Computed values

| Compound | Space group | Case | measured | Method | Remark | Result |
|---|---|---|---|---|---|---|
| β-silicon nitride | - | carbon-germanium pair (C_Si–Ge_Si), M_tot = 0 μ_B at q = -2, M_tot = 1 μ_B at q = -3, metastable state at q = -2 | - | DFT-r2SCAN | one charge is never the lowest (negative U); this method missed its lab check | triple acceptor level (2-/3-) above E_v 4.48 eV; triple acceptor level (2-/3-) below E_c 0.51 eV |
| excess Mn atom in non-crystalline InGaZnO₄ | - | mean over the most stable site of each cell | - | PBEsol on r2SCAN geometries | not checked against measurements; a learned potential made the glass | transition level (4+/3+) above E_v 0.54 eV |
| Ga3AlP4 | P-43m | Mo on Ga's site, an ordered alloy | - | r2SCAN with HSE06 band edges | less sure for a partly filled d or f shell | donor level (1+/0) above E_v 1.09 eV; donor level (1+/0) below E_c 1.20 eV; acceptor level (0/1-) above E_v 1.69 eV; acceptor level (0/1-) below E_c 0.60 eV |
| cristobalite-like germanium diselenide | I4̄2d, no. 122 | phosphorus in an interstitial position (Pᵢ) | - | r2SCAN+rVV10 with HSE06 band edges | a lower state may be missing; the guest may have taken a host atom's site; a charge may not be stable; an unsure finite-size correction | transition level (3+/1+) above E_v 0.10 eV; transition level (3+/1+) below E_c 2.28 eV |
| wurtzite aluminum nitride | P6₃mc, no. 186 | chromium dopant on an aluminum site (Cr_Al), spin state with total moment 1 μB for defect charge +2 and 2 μB for defect charge +1 | - | HISS | this method missed its lab check | double donor level (2+/1+) above E_v 0.17 eV; double donor level (2+/1+) below E_c 6.45 eV |
| ordered GeSe₀.₂₅S₀.₇₅ | P1̄, no. 2 | copper in an interstitial position (Cuᵢ), chemically ordered alloy | - | DFT-HSE06 | a lower state may be missing; less sure for a partly filled d or f shell; this method missed its lab check | transition level (1+/1-) above E_v 1.18 eV; transition level (1+/1-) below E_c 0.45 eV |
| excess Co atom in non-crystalline GeSe | - | mean over the most stable site of each cell | - | r2SCAN+rVV10 on r2SCAN geometries | not checked against measurements; a learned potential made the glass; charge or spin leaves the guest in some cells | double donor level (2+/1+) above E_v 0.17 eV |
| ferroelectric lithium tantalate | R3c, no. 161 | copper in an interstitial position (Cuᵢ) | - | G0W0@r2SCAN + r2SCAN relaxation energies | a lower state may be missing; less sure for a partly filled d or f shell; the host's gap is unsure; the guest may have taken a host atom's site; not converged with the cell's size; not checked against measurements | double donor level (2+/1+) above E_v 3.73 eV |
| BiSbTe₃ | P2/m, no. 10 | chlorine in an interstitial position (Clᵢ), chemically ordered alloy | - | r2SCAN+rVV10 with HSE06 band edges | an unsure finite-size correction; a lower state may be missing; spin-orbit coupling matters here, and is left out; this method missed its lab check | transition level (1+/1-) above E_v 0.22 eV; transition level (1+/1-) below E_c 0.39 eV |
| bixbyite indium oxide | Ia3̄, no. 206 | zinc-zinc pair (Zn_In–Zn_In), most favourable atomic arrangement for each defect charge | - | DFT-r2SCAN | the pair may not be bound; its two charges lie on unlike sites or axes; not checked against measurements | transition level (0/2-) above E_v 0.91 eV; ∂(ε(0/-2) − E_VBM)/∂P 2 meV/GPa; pressure coefficient of the (0/-2) transition level relative to the conduction band, as depth below the CBM 32 meV/GPa |
| YAl₃N₄ | Cm, no. 8 | strontium dopant on an yttrium site (Sr_Y), chemically ordered alloy | - | DFT-HSE06 | the host's gap may be too narrow; not checked against measurements | acceptor level (0/1-) above E_v 1.06 eV; acceptor level (0/1-) below E_c 2.67 eV |
| C | Fd-3m | N on C's site next to a vacancy of C, net spin 1 μB at charge 0 and 2 μB at charge -1 | - | DD-r2SCAN | may be a broken-symmetry spin state | acceptor level (0/1-) above E_v 2.81 eV; acceptor level (0/1-) below E_c 2.78 eV |
| monoclinic gallium oxide | - | zirconium-vacancy pair (Zr_Ga–V_Ga), 4-fold O-coordinated Ga site (mean distance 1.84 Å) and 4-fold O-coordinated Ga site (mean distance 1.84 Å), total magnetic moment 2 μB for q = +2 and 1 μB for q = +1 | - | DD-r2SCAN | the same atoms are lower as another defect; one charge is never the lowest (negative U); the pair isn't bound at some charges | double donor level (2+/1+) above E_v 1.96 eV; double donor level (2+/1+) below E_c 3.58 eV |
| rutile tin dioxide | - | indium dopant on a tin site (In_Sn), spin state with total moment 2 μB for defect charge +1 and 1 μB for defect charge 0 | - | DD-r2SCAN | - | donor level (1+/0) above E_v 0.93 eV; donor level (1+/0) below E_c 3.05 eV |
| anatase titanium dioxide | I4₁/amd, no. 141 | iron dopant on a titanium site (Fe_Ti), spin state with total moment 4 μB for defect charge 0 and 5 μB for defect charge -1 | - | DFT-r2SCAN | this method missed its lab check | acceptor level (0/1-) above E_v 1.02 eV; acceptor level (0/1-) below E_c 1.50 eV |
| wurtzite beryllium oxide | - | lithium-hydrogen pair (Li_Be–Hᵢ), most favourable atomic arrangement for each defect charge | - | HSEsol | the pair may not be bound; not checked against measurements | transition level (0/2-) above E_v 6.40 eV; ∂(ε(0/-2) − E_VBM)/∂P 18 meV/GPa; pressure coefficient of the (0/-2) transition level relative to the conduction band, as depth below the CBM 32 meV/GPa |
| monoclinic HfO2 | P21/c | Si on Hf's site next to W on Hf's site, net spin 2 μB at charge 0 and 1 μB at charge -1, in a metastable form at charge 0 | - | DFT-r2SCAN | may be a broken-symmetry spin state; this method missed its lab check | acceptor level (0/1-) above E_v 3.07 eV; acceptor level (0/1-) below E_c 1.51 eV |
| excess Ag atom in non-crystalline Zn₂SiO₄ | - | mean over the most stable site of each cell | - | HSE06 on r2SCAN geometries | not checked against measurements; a learned potential made the glass | double donor level (2+/1+) above E_v 0.40 eV |
| 4H-SiC | P63mc | Mg on Si's site next to a vacancy of C, in its lowest form at each charge | - | DFT-HSE06 | its two charges lie on unlike sites or axes; not checked against measurements | donor level (1+/0) above E_v 0.37 eV; ∂(ε(+1/0) − E_VBM)/∂P 0 meV/GPa; pressure coefficient of the (+1/0) transition level relative to the conduction band, as depth below the CBM 2 meV/GPa |
| diamond-cubic Ge | Fd-3m | In on Ge's site next to a vacancy of Ge, in its lowest form at each charge | - | DFT-HSE06 | the spin is unsure | double acceptor level (1-/2-) above E_v 0.43 eV; ∂(ε(-1/-2) − E_VBM)/∂P 10 meV/GPa; pressure coefficient of the (-1/-2) transition level relative to the conduction band, as depth below the CBM 40 meV/GPa |
| calcium fluoride | Fm3̄m, no. 225 | vacancy-fluorine pair (V_Ca–Fᵢ), most favourable atomic arrangement for each defect charge | - | DFT-HSE06 | not checked against measurements | acceptor level (0/1-) above E_v 1.42 eV; ∂(ε(0/-1) − E_VBM)/∂P 22 meV/GPa; pressure coefficient of the (0/-1) transition level relative to the conduction band, as depth below the CBM 54 meV/GPa |
| excess Ga atom in non-crystalline Al₃O₃N | - | mean over the most stable site of each cell | - | PBEsol on r2SCAN geometries | not checked against measurements; a learned potential made the glass; charge or spin leaves the guest in some cells | donor level (1+/0) above E_v 3.03 eV |
| O_i defect in amorphous In-Ga-Zn oxide, cation ratio In:Ga:Zn = 4:1:1 | - | at a site where it rests at charge 0 as a peroxide ion, with O bonded to Ga at 2.00 Å, In at 2.26 Å, Zn at 2.30 Å, and O bonded to Zn at 1.99 Å, Ga at 2.03 Å, In at 2.28 Å | - | DFT-HSE06 | a learned potential made the glass; not checked against measurements, and a related check on crystals missed; one site in one model; includes a lasting rearrangement of the glass | transition level (0/2-) above E_v 1.33 eV |
| ordered Mg₀.₅Zn₀.₅O | Pmc2₁, no. 26 | lithium in an interstitial position (Liᵢ), chemically ordered alloy | - | DD-RSH-CAM + a hydrogenic model with r2SCAN's band mass | a lower state may be missing; the host's gap may be too wide; this method missed its lab check | donor level (1+/0) above E_v 5.65 eV; donor level (1+/0) below E_c 0.08 eV |
| α-quartz SiO2 | P3221 | P on Si's site next to a vacancy of Si, net spin 0 μB at charge -1 and 1 μB at charge -2 | - | DD-r2SCAN | one charge is never the lowest (negative U) | double acceptor level (1-/2-) above E_v 6.86 eV; double acceptor level (1-/2-) below E_c 3.72 eV |
| indium gallium zinc oxide | R3m, no. 160 | calcium dopant on an indium site (Ca_In) | - | DD-RSH-CAM | a charge may not be stable; the carriers may be the host's own; the host's gap may be too wide; this method missed its lab check | donor level (1+/0) above E_v 1.63 eV; donor level (1+/0) below E_c 2.85 eV |
| cubic scandium oxide | Ia3̄, no. 206 | nitrogen in an interstitial position (Nᵢ) | - | DD-RSH-CAM | a lower state may be missing; the host's gap may be too wide; this method missed its lab check | triple donor level (3+/2+) above E_v 1.62 eV; triple donor level (3+/2+) below E_c 5.66 eV; transition level (2+/0) above E_v 3.02 eV; transition level (2+/0) below E_c 4.26 eV; acceptor level (0/1-) above E_v 3.88 eV; acceptor level (0/1-) below E_c 3.39 eV |
| tetragonal perovskite barium titanate | - | platinum dopant on a titanium site (Pt_Ti) | - | r2SCAN with HSE06 band edges | the perfect host is probably unstable at 0 K; spin-orbit coupling matters here, and is left out; less sure for a partly filled d or f shell; a charge may not be stable; the host's gap is unsure | double acceptor level (1-/2-) above E_v 2.75 eV; double acceptor level (1-/2-) below E_c 0.56 eV |
| zinc-blende GaAs | F-43m | Cu on Ga's site, net spin 1 μB at charge -1 and 0 μB at charge -2 | GaAs (F-43m): defect level above the valence band 0.44 eV (for Cu, second acceptor level, Cu2-, substitutional), defect level above the valence band 0.47 eV (for Cu, acceptor, second ionization level (E2)) | HISS | this method missed its lab check | double acceptor level (1-/2-) above E_v 0.59 eV; double acceptor level (1-/2-) below E_c 1.12 eV |
| excess Ir atom in non-crystalline Na₂Si₂O₅ | - | mean over the most stable site of each cell | - | DD-PBE0 on r2SCAN geometries | not checked against measurements; a learned potential made the glass | donor level (1+/0) above E_v 5.35 eV; acceptor level (0/1-) above E_v 5.55 eV |
| zincblende indium phosphide | - | tantalum dopant on an indium site (Ta_In), spin state with total moment 0 μB for defect charge +2 and 1 μB for defect charge +1 | - | DFT-r2SCAN | this method missed its lab check | double donor level (2+/1+) above E_v 0.40 eV; double donor level (2+/1+) below E_c 0.63 eV |
| ordered Ga₀.₂₅Al₀.₇₅P | P4̄3m, no. 215 | lithium dopant on an aluminum site (Li_Al), chemically ordered alloy | - | DFT-HSE06 | - | double acceptor level (1-/2-) above E_v 0.78 eV; double acceptor level (1-/2-) below E_c 1.52 eV |